DFT results

Hf6PtBi (Pm-3, #200) by r2SCAN -> interband contribution to ε2 at 3 eV 12, interband contribution to ε2 at 5 eV 8.8
Mg3Pt4Ga (I4/mmm, #139) by r2SCAN -> interband contribution to ε2 at 0.5 eV 22, interband contribution to ε2 at 0.75 eV 29, interband contribution to ε2 at 1 eV 25, interband contribution to ε2 at 1.25 eV 18, interband contribution to ε2 at 1.5 eV 16, interband contribution to ε2 at 2 eV 15